Computed values

| crystal | system | method | remark | shortest edge length of the pseudo-cubic unit cell [Å] | intermediate edge length of the pseudocubic cell [Å] | max(a_pc, b_pc, c_pc) [Å] |
|---|---|---|---|---|---|---|
| Ce-doped polar orthorhombic ZrO₂ (Pca2₁) with Ce on 12.5% of cation sites | clamped to the polar phase's (111) plane at +2% biaxial strain, in its own lowest orientation, one quasi-random Zr28Ce4O64 cell | r2SCAN | not checked against measurements | 5.167 | 5.188 | 5.369 |
| Ca:Hf₀.₇₅Zr₀.₂₅O₂ in the antipolar Pbca phase, 3.12 cation% Ca, with compensating V_O on 1.56% of O sites | stress-free, one quasi-random Hf23Zr8CaO63 cell | LDA | not checked against measurements | 4.962 | 5.030 | 5.191 |
| monoclinic HfO₂, space group P21/c, with Mg on 6.25% and Mo on 6.25% of cation sites | stress-free, one quasi-random Hf28Mg2Mo2O64 cell | PBEsol | not checked against measurements | 5.080 | 5.156 | 5.256 |
| monoclinic P21/c HfO₂ with 3.12% anion-site C doping and 3.12% of O sites vacant for charge compensation | stress-free, Hf32C2O60 cell | HSE06 | not checked against measurements | 5.147 | 5.180 | 5.321 |
| polar orthorhombic (Pca21) HfO2 with Mg on 6.25% of the cation sites and compensating vacancies on 3.12% of the O sites | clamped to the polar phase's (001) plane at -2% biaxial strain, in its own lowest orientation, one quasi-random Hf30Mg2O62 cell | r2SCAN+rVV10 | not checked against measurements | 4.923 | 5.100 | 5.235 |
| Pca2₁ HfO₂ with Y on 6.25% and Ta on 6.25% of the cation sites | clamped to the polar phase's (001) plane at +2% biaxial strain, in its own lowest orientation, one quasi-random Hf28Y2Ta2O64 cell | r2SCAN | not checked against measurements | 4.989 | 5.143 | 5.360 |
| antipolar orthorhombic (Pbca) HfO2 with Y on 6.25% of the cation sites and P on 6.25% of the cation sites | stress-free, one quasi-random Hf28Y2P2O64 cell | r2SCAN+rVV10 | not checked against measurements | 5.065 | 5.073 | 5.219 |
| monoclinic (P21/c) Hf0.5Zr0.5O2 with Ba on 3.12% of the cation sites and Ta on 6.25% of the cation sites | stress-free, one quasi-random Zr15Hf14Ta2BaO64 cell | LDA | not checked against measurements | 5.078 | 5.178 | 5.224 |
| polar o-Hf₀.₅Zr₀.₅O₂ with 12.5% of the cations replaced by Ga and 3.12% of the O sites left vacant as compensation | clamped to the polar phase's (111) plane at 0% biaxial strain, in its own lowest orientation, one quasi-random Hf14Zr14Ga4O62 cell | r2SCAN | not checked against measurements | 5.025 | 5.088 | 5.267 |
| aluminum and phosphorus co-doped tetragonal-phase Hf₀.₅Zr₀.₅O₂ (P42/nmc), at 3.12% and 3.12% of cation sites, respectively | stress-free, one quasi-random Hf15Zr15AlPO64 cell | PBEsol | not checked against measurements; the tetragonal cell is distorted, and is tetragonal only on average | 5.050 | 5.051 | 5.178 |
| Y:HfO₂ in the antipolar Pbca phase, 6.25 cation% Y, with compensating V_O on 1.56% of O sites | clamped to the polar phase's (111) plane at +1% biaxial strain, in its own lowest orientation, one quasi-random Hf30Y2O63 cell | LDA | not checked against measurements | 5.019 | 5.041 | 5.199 |
| antipolar orthorhombic (Pbca) ZrO2 with N on 1.56% of the anion sites and Cl on 1.56% of the anion sites | stress-free, Zr32O62NCl cell | r2SCAN+rVV10 | not checked against measurements | 5.052 | 5.103 | 5.276 |
| monoclinic (P21/c) HfO2 with N on 3.12% of the anion sites and H on 3.12% of the anion sites | stress-free, Hf32O60N2H2 cell | LDA | not checked against measurements | 5.061 | 5.129 | 5.230 |
| Si,Ce co-doped antipolar orthorhombic Pbca Hf₀.₅Zr₀.₅O₂ with 6.25% Si and 6.25% Ce on the cation sites | stress-free, one quasi-random Hf14Zr14Si2Ce2O64 cell | LDA | not checked against measurements | 4.986 | 5.039 | 5.189 |
| non-polar orthorhombic (Pbcn) Hf0.5Zr0.5O2 with Sc on 6.25% of the cation sites and H on 3.12% of the anion sites | stress-free, one quasi-random Hf15Zr15Sc2O62H2 cell | r2SCAN+rVV10 | not checked against measurements | 4.958 | 5.197 | 5.667 |
| yttrium and tungsten co-doped tetragonal-phase Hf₀.₅Zr₀.₅O₂ (P42/nmc), at 6.25% and 3.12% of cation sites, respectively | stress-free, one quasi-random Zr15Hf14Y2WO64 cell | PBEsol | not checked against measurements | 5.072 | 5.093 | 5.165 |
| tetragonal (P42/nmc) ZrO2 with Na on 6.25% of the cation sites and compensating vacancies on 4.69% of the O sites | stress-free, one quasi-random Zr30Na2O61 cell | LDA | not checked against measurements | 5.043 | 5.045 | 5.079 |
| tetragonal (P42/nmc) HfO2 with Be on 3.12% of the cation sites and compensating vacancies on 1.56% of the O sites | clamped to the polar phase's (111) plane at -2% biaxial strain, in its own lowest orientation, one quasi-random Hf31BeO63 cell | PBEsol | not checked against measurements; the tetragonal cell is distorted, and is tetragonal only on average | 5.064 | 5.064 | 5.112 |
| tetragonal (P42/nmc) HfO2 with Si on 6.25% of the cation sites and Ti on 6.25% of the cation sites | stress-free, one quasi-random Hf28Si2Ti2O64 cell | r2SCAN+rVV10 | not checked against measurements; the tetragonal cell is distorted, and is tetragonal only on average | 5.004 | 5.016 | 5.226 |
| polar o-ZrO₂ with 6.25% of the cations replaced by Sr and 3.12% of the O sites left vacant as compensation | clamped to the polar phase's (001) plane at 0% biaxial strain, in its own lowest orientation, one quasi-random Zr30Sr2O62 cell | PBEsol | not checked against measurements | 5.056 | 5.122 | 5.279 |
| Ba,W co-doped antipolar orthorhombic Pbca Hf₀.₅Zr₀.₅O₂ with 6.25% Ba and 6.25% W on the cation sites | stress-free, one quasi-random Hf14Zr14Ba2W2O64 cell | PBEsol | not checked against measurements | 5.062 | 5.112 | 5.252 |
| tetragonal (P42/nmc) ZrO2 with Si on 3.12% of the cation sites and Ti on 3.12% of the cation sites | stress-free, one quasi-random Zr30SiTiO64 cell | PBEsol | not checked against measurements | 5.057 | 5.060 | 5.188 |
| monoclinic Hf₀.₅Zr₀.₅O₂, space group P21/c, with Y on 3.12% and P on 3.12% of cation sites | stress-free, one quasi-random Hf15Zr15YPO64 cell | LDA | not checked against measurements | 5.091 | 5.137 | 5.257 |
| Na-doped tetragonal (P42/nmc) HfO₂ with Na on 6.25% of cation sites and compensating vacancies on 4.69% of O sites | stress-free, one quasi-random Hf30Na2O61 cell | PBEsol | not checked against measurements; the tetragonal cell is distorted, and is tetragonal only on average | 5.075 | 5.085 | 5.115 |
| Hf₀.₂₅Zr₀.₇₅O₂:La (6.25 cat%) in the monoclinic P21/c phase with compensating V_O on 1.56% of sites | stress-free, one quasi-random Zr23Hf7La2O63 cell | r2SCAN | not checked against measurements | 5.165 | 5.259 | 5.332 |
| non-polar Pbcn phase of HfO₂ with 12.5% of the cations replaced by Ti | clamped to the polar phase's (111) plane at +2% biaxial strain, in its own lowest orientation, one quasi-random Hf28Ti4O64 cell | r2SCAN | not checked against measurements | 4.962 | 5.150 | 5.542 |
| polar orthorhombic (Pca21) HfO2 with Nd on 6.25% of the cation sites and compensating vacancies on 1.56% of the O sites | clamped to the polar phase's (111) plane at +2% biaxial strain, in its own lowest orientation, one quasi-random Hf30Nd2O63 cell | r2SCAN+rVV10 | not checked against measurements | 5.085 | 5.115 | 5.301 |
| monoclinic (P21/c) HfO2 with Lu on 6.25% of the cation sites and compensating vacancies on 1.56% of the O sites | clamped to the polar phase's (111) plane at -2% biaxial strain, in its own lowest orientation, one quasi-random Hf30Lu2O63 cell | PBEsol | not checked against measurements; the monoclinic phase is strongly distorted | 5.039 | 5.144 | 5.334 |
| Hf₀.₇₅Zr₀.₂₅O₂:Ba (6.25 cat%) in the monoclinic P21/c phase with compensating V_O on 3.12% of sites | stress-free, one quasi-random Hf23Zr7Ba2O62 cell | PBEsol | not checked against measurements | 5.093 | 5.245 | 5.287 |
| Ge,Ti co-doped antipolar orthorhombic Pbca Hf₀.₅Zr₀.₅O₂ with 3.12% Ge and 3.12% Ti on the cation sites | stress-free, one quasi-random Hf15Zr15GeTiO64 cell | LDA | not checked against measurements | 4.954 | 5.002 | 5.170 |
| HfO₂:Ho (6.25 cat%) in the monoclinic P21/c phase with compensating V_O on 1.56% of sites | stress-free, one quasi-random Hf30Ho2O63 cell | r2SCAN+rVV10 | not checked against measurements | 5.128 | 5.188 | 5.292 |
| P21/c HfO₂ with 12.5% of the cations replaced by Ce | clamped to the polar phase's (001) plane at -2% biaxial strain, in its own lowest orientation, one quasi-random Hf28Ce4O64 cell | r2SCAN | not checked against measurements; the monoclinic phase is strongly distorted | 4.983 | 5.183 | 5.461 |